Calculated properties

When YAlN2 [C2/m] is calculated with r2SCAN, the formation energy is -1.59 eV/atom.
When PdAlO2 [R-3m, no. 166] is calculated with BEEF-vdW, the lowest optical phonon at the zone centre (negative if imaginary) is 164.7 cm⁻¹.
When MgCd4S3Te2 [I-4m2] is calculated with PBEsol, the shear modulus (Hill average) is 14.66 GPa, the Young's modulus (Hill average) is 40.12 GPa, the elastic constant C11 is 78.56 GPa, the elastic constant C12 is 31.23 GPa and the elastic constant C13 is 44.44 GPa.
When half-Heusler VRuSb is calculated with AM05, the formation energy is -0.18 eV/atom.
We ran PET-OMAD-S (machine-learned potential) on MgPb4S5 [R3m] and found that its volume is 30.8 Å³/atom.
We ran PBEsol on Mo2C [P-3m1, no. 164] (constrained to the Ta2C lattice) and found that its density of states within about 0.2 eV of the Fermi level is 0.603 states/eV per atom, its mean Fermi velocity is 5.354 10⁵ m/s, its Drude plasma energy (mean over directions) is 6.010 eV, its Drude plasma energy (in the basal plane) is 5.655 eV, its Drude plasma energy (along c) is 6.663 eV and its resistivity times mean free path, ρλ (mean over directions) is 7.980 10⁻¹⁶ Ω m².
When TaMoCo6 [P-6m2] is calculated with SevenNet-0 (machine-learned potential), the formation energy is -0.18 eV/atom.
When Y3GaSe2 [Immm, no. 71] (under biaxial strain of -2% in the (001) plane) is calculated with PBEsol (remark: without LO-TO splitting), the highest zone-center phonon frequency is 225 cm-1.
We ran r2SCAN on Sr2TiSnO6 [C2/m] and found that its static dielectric constant is 29.0.
We ran PBEsol on Sc2Zn2Sn [Cmmm, no. 65] and found that its longitudinal speed of sound in a polycrystal is 4.921 km/s, its transverse speed of sound in a polycrystal is 2.795 km/s and its elastic Debye temperature is 349.2 K.
When PbSnSeTe [P21/m, no. 11] is calculated with LDA, the volume is 28.7 Å³/atom.
We ran PBEsol on SrPdNi [Imma, no. 74] and found that its bulk modulus is 93 GPa.
When ordered GaSe0.5S0.5 [P3m1, no. 156] (+0.5% axial strain in the [1-100] direction) is calculated with rVV10, the volume is 24.0 Å³/atom.
We ran r2SCAN on rock-salt NaCl [Fm-3m, no. 225] ((110)-plane biaxial strain: +2.4%, cell clamped out of plane) and found that its energy relative to the unstrained cell is 4.193 meV/atom and its mean in-plane stress, positive in tension is 1.452 GPa.
When HfSnS2Te2 [P3m1, no. 156] is calculated with LDA (remark: doubtful: it includes the strain energy of another functional's geometry), the formation energy is -0.71 eV/atom.
We ran r2SCAN on Ag2CaSnS4 [I-42m, no. 121] and found that its volume is 25.6 Å³/atom.
When Zr2SnS2Se4 [P3m1, no. 156] (+2.4% axial strain in the [11-20] direction) is calculated with r2SCAN+D3(BJ), the mean transverse strain is -0.528 %.
We ran r2SCAN on HfZrIn [P4/nmm, no. 129] (under biaxial strain of -3.6% in the (110) plane) (remark: without LO-TO splitting) and found that its highest zone-center phonon frequency is 220 cm-1.
We ran r2SCAN on HfZr3In2 [P-3m1] and found that its theoretical band gap is 0.00 eV.
We ran r2SCAN+D3(BJ) on ordered HfS0.25Se1.75 [P3m1, no. 156] and found that its density is 7.233 g/cm³, its mean distance to the nearest neighbour is 2.646 Å, its lattice constant a is 3.736 Å, its lattice constant c is 24.67 Å and its mean distance from the Hf site to its 6 nearest neighbours is 2.652 Å.
We ran HSE06 on Zr2Mo3Al [R-3m, no. 166] (constrained to the Zr2V3Al lattice) and found that its density of states within about 0.2 eV of the Fermi level is 0.614 states/eV per atom.
We ran HSE06 on MgPd2Sb [Immm, no. 71] and found that its density of states within about 0.4 eV of the Fermi level is 0.258 states/eV per atom.
When ReMoB2 [Amm2] is calculated with PET-OMat-S (machine-learned potential) (remark: without LO-TO splitting), the highest zone-center phonon frequency is 711 cm-1.
When TaPtAl [F-43m] is calculated with HSE06, the theoretical band gap is 0.90 eV.